According to HSE06, neutral Va$_\text{Sn}$ in rhombohedral SnZnGe$_{2}$O$_{6}$ (R3) (40-atom host supercell, chemical potentials taken from the elemental phases) (remark: doubtful: it includes the strain energy of another functional's geometry) has a defect formation energy of -3.38 eV.
According to PBEsol, neutral Va$_\text{Se}$ (site 6 of 6) in monoclinic KP$_{2}$BiSe$_{6}$ (P2$_{1}$) (40-atom host supercell, chemical potentials taken from the elemental phases) has a defect formation energy of 0.99 eV.
At the PBEsol level, neutral H$_\text{i}$ in tetragonal MnAu$_{9}$Ag$_{2}$ intermetallic (P4/mmm) (24-atom host supercell, chemical potentials taken from the elemental phases) (remark: not the ground state) shows a defect formation energy of 0.74 eV.
At the BEEF-vdW level, neutral Va$_\text{Ni}$ (site 1 of 2) in tetragonal CoNi$_{2}$Cu intermetallic (I-4m2) (36-atom host supercell, chemical potentials taken from the elemental phases) (remark: doubtful: it includes the strain energy of another functional's geometry) shows a defect formation energy of 1.16 eV.
According to r2SCAN+D4, neutral Va$_\text{Te}$ (site 2 of 8) in rhombohedral cadmium zinc telluride (Cd$_{3}$Zn$_{5}$Te$_{8}$) (R3m) (48-atom host supercell, chemical potentials taken from the elemental phases) (remark: doubtful: it includes the strain energy of another functional's geometry) has a defect formation energy of 3.20 eV.
According to HSE06, a neutral Pt vacancy (site 1 of 3) in Y2Pt4Al3Ge (P-4m2) (30-atom cell, from the pure elements) (remark: doubtful: it includes the strain energy of another functional's geometry) has a defect formation energy of 2.70 eV.
At the HSE06 level, a neutral C vacancy (next to 3 Ta and 3 Ti) in Ta3Ti2C5 (R-3m) (40-atom cell, from the pure elements) (remark: doubtful: it includes the strain energy of another functional's geometry) shows a defect formation energy of 0.87 eV.
According to PBEsol, neutral Va$_\text{Ti}$ in tetragonal LaTi$_{2}$Ir$_{2}$ intermetallic (I4/mmm) (25-atom host supercell, chemical potentials taken from the elemental phases) has a defect formation energy of 3.09 eV.
At the LDA level, a neutral P vacancy (site 4 of 4) in Ga5Al2P4Sb3 (Cm) (42-atom cell, from the pure elements) (remark: doubtful: it includes the strain energy of another functional's geometry) shows a defect formation energy of 2.97 eV.
According to r2SCAN, a neutral V-on-Ti antisite in TiVFeCo (F-43m) (32-atom cell, from the pure elements) (remark: doubtful) has a defect formation energy of 0.47 eV.
According to LDA, neutral Va$_\text{Pt}$ in trigonal Sc$_{3}$Ru$_{2}$Pt intermetallic (P-3m1) (36-atom host supercell, chemical potentials taken from the elemental phases) (remark: doubtful: it includes the strain energy of another functional's geometry) has a defect formation energy of 3.64 eV.
According to BEEF-vdW, neutral Va$_\text{Ti}$ in tetragonal Ti$_{2}$InGa intermetallic (P4/mmm) (32-atom host supercell, chemical potentials taken from the elemental phases) (remark: doubtful: it includes the strain energy of another functional's geometry) has a defect formation energy of 1.43 eV.
According to PBEsol, neutral Va$_\text{F}$ in trigonal rubidium osmium fluoride (Rb$_{2}$OsF$_{6}$) (P-3m1) (27-atom host supercell, chemical potentials taken from the elemental phases) has a defect formation energy of 4.61 eV.
At the r2SCAN level, neutral Va$_\text{Au}$ (next to 11 Au, 1 Ba and 1 Zn) in triclinic BaAu$_{11}$Zn intermetallic (P-1) (26-atom host supercell, chemical potentials taken from the elemental phases) shows a defect formation energy of 0.29 eV.
At the MACE-MPA-0 (machine-learned potential) level, a neutral Cu-on-Al antisite in Cu2GaAlTe4 (I-42m) (32-atom cell, from the pure elements) shows a defect formation energy of 1.02 eV.
According to LDA, neutral Va$_\text{Ga}$ (site 2 of 4) in triclinic In$_{4}$Ga$_{4}$Se$_{7}$Te (P1) (32-atom host supercell, chemical potentials taken from the elemental phases) (remark: doubtful: it includes the strain energy of another functional's geometry) has a defect formation energy of 2.23 eV.